Computed values

Zn$_5$MgO$_6$ [C222], under biaxial strain of +1.6% in the (010) plane / DFT (PBEsol) / average volume per atom 11.9 Å3/atom
Bi2S3 [P21/m] / DD-r2SCANH / calculated band gap E$_g$ 1.77 eV; vs expt.: Bi2S3 (Pnma): band gap 1.3 eV (298 K)